Computed values

- the aqueous cleavage of the Si-Si bond of SiH2-SiH2 in the ring SiH2(SiH2)4 (a cluster model of amorphous silicon) by OH⁻, 3 further explicit waters, etchant at 1 mol/L, associative path: ωB97M-V/C-PCM//B3LYP-D4 (remark: this method missed its lab check) free energy of the pre-reaction complex with respect to the isolated reactants at 25 °C 25.6 kJ mol⁻¹, relative Gibbs energy of TS1 (Si-O formation, 25 °C, separated reactants taken as zero) 35.8 kJ mol⁻¹, free energy of intermediate 1 (adduct) at 25 °C with respect to the separated reactants 19.9 kJ mol⁻¹, Gibbs free energy ΔG at 25 °C of the second transition state, in which the Si–Si bond breaks, referenced to infinitely separated reactants 49.7 kJ mol⁻¹, ΔG of the second intermediate vs. separated reactants (bond broken, new group bound to the center, 25 °C) 5.1 kJ mol⁻¹, relative Gibbs energy of the third transition state (hydrogen transfer, 25 °C, separated reactants = 0) 17.3 kJ mol⁻¹